Simulation summary

DFT (LDA) run on B2 VRu [Pm-3m] finished: DOS within ~0.4 eV of E_F = 1.584 states/eV per atom
DFT (LDA) run on Te [Cmmm] finished: DOS within ~0.4 eV of E_F = 0.591 states/eV per atom
vdW-DF3-opt2 run on NbMo5W2 [P-4m2] finished: DOS within ~0.4 eV of E_F = 0.678 states/eV per atom
DFT (r2SCAN) run on BaCa3Ag4Sn4 [C2] finished: DOS within ~0.4 eV of E_F = 0.285 states/eV per atom, Γ-point frequency of the computational cell's topmost phonon branch = 170.3 cm^-1, mixing energy relative to BaAgSn and CaAgSn in the Imm2 structure = 18.58 meV per atom
hybrid DFT (HSE06) run on ZrSc7Sb4 [I-42m] finished: DOS within ~0.4 eV of E_F = 0.582 states/eV per atom
optB86b-vdW run on ZrMo4VN6 [R3], at the lattice parameters of ZrNb4VN6 finished: DOS within ~0.4 eV of E_F = 0.628 states/eV per atom
DFT-PBEsol run on Zr2FeRh [Cmmm] (remark: doubtful: it relaxed to a cell whose proportions differ from the given one's by over 8%) finished: DOS within ~0.4 eV of E_F = 0.730 states/eV per atom, spin polarization P close to the Fermi level = 25.13 %, Γ-point frequency of the computational cell's topmost phonon branch = 251.7 cm^-1, largest local spin magnetic moment μ_spin = 1.037 μ_B
hybrid DFT (HSE06) run on Mo2WH3 [Cmcm] finished: DOS within ~0.4 eV of E_F = 0.330 states/eV per atom, G_Hill = 164.3 GPa, aggregate Young's modulus Y (VRH) = 417.6 GPa, Γ-point frequency of the computational cell's topmost phonon branch = 1108 cm^-1, mixing energy relative to WH and MoH in the P63/mmc structure = -1.980 meV per atom, isotropic Poisson ratio (VRH) = 0.271
DFT (r2SCAN) run on W3TiSe4Te4 [Pmm2] finished: DOS within ~0.4 eV of E_F = 0.349 states/eV per atom
DFT-PBEsol run on Mo10AlSn [C2/m] finished: DOS within ~0.4 eV of E_F = 0.844 states/eV per atom, G_Hill = 80.99 GPa, aggregate Young's modulus Y (VRH) = 218.7 GPa, Γ-point frequency of the computational cell's topmost phonon branch = 329.4 cm^-1, mixing energy relative to Mo5Al and Mo5Sn in the Cmmm structure = 3.788 meV per atom, isotropic Poisson ratio (VRH) = 0.350
DFT (r2SCAN) run on Hf2Ti4C3N [C2] finished: DOS within ~0.4 eV of E_F = 0.445 states/eV per atom, Γ-point frequency of the computational cell's topmost phonon branch = 646.4 cm^-1, mixing energy relative to HfTi2N2 and HfTi2C2 in the Immm structure = -18.64 meV per atom
DFT-PBEsol run on PtPd2Zn [Pmmm], at the lattice parameters of PtPd2Al finished: DOS within ~0.4 eV of E_F = 0.834 states/eV per atom
optB88-vdW run on Lu2HfIr3Co3In3 [Imm2] (remark: not the ground state) finished: DOS within ~0.4 eV of E_F = 0.536 states/eV per atom, spin polarization P close to the Fermi level = 12.94 %, largest local spin magnetic moment μ_spin = 0.567 μ_B
HSE06+D3(BJ) run on NbSnS2Se2 [P-1] finished: DOS within ~0.4 eV of E_F = 0.290 states/eV per atom
hybrid DFT (HSE06) run on PtSi2 [Cmce], at the lattice parameters of NiSi2 finished: DOS within ~0.4 eV of E_F = 0.181 states/eV per atom
hybrid DFT (HSE06) run on HfV2Al2In2 [Imm2] finished: DOS within ~0.4 eV of E_F = 0.379 states/eV per atom, G_Hill = 66.81 GPa, aggregate Young's modulus Y (VRH) = 170.7 GPa, Γ-point frequency of the computational cell's topmost phonon branch = 362.0 cm^-1, mixing energy relative to HfV2In4 and HfV2Al4 in the I4/mmm structure = 37.33 meV per atom, isotropic Poisson ratio (VRH) = 0.278
DFT (LDA) run on Nb10MnRe [I4/mmm] finished: DOS within ~0.4 eV of E_F = 0.917 states/eV per atom
DFT-PBEsol run on BaAu2GaGe [F222] finished: DOS within ~0.4 eV of E_F = 0.473 states/eV per atom
r2SCAN+rVV10 run on Ni2CrS4 [I-42m] finished: DOS within ~0.4 eV of E_F = 0.762 states/eV per atom, Γ-point frequency of the computational cell's topmost phonon branch = 496.9 cm^-1
vdW-DF-C09 run on Zn3CuO4 [Pm-3m] finished: DOS within ~0.4 eV of E_F = 0.183 states/eV per atom, Γ-point frequency of the computational cell's topmost phonon branch = 475.0 cm^-1
mBEEF run on IrRhPt10 [I4/mmm], (001)-plane biaxial strain: +3%, cell clamped out of plane finished: DOS within ~0.4 eV of E_F = 1.531 states/eV per atom
hybrid DFT (HSE06) run on La3AlC [Pm-3m] finished: DOS within ~0.4 eV of E_F = 0.519 states/eV per atom
optB88-vdW run on Au3BiSe4 [I-42m] finished: DOS within ~0.4 eV of E_F = 0.591 states/eV per atom
rVV10 run on HfZrPtTe4S2 [Cm] finished: DOS within ~0.4 eV of E_F = 0.377 states/eV per atom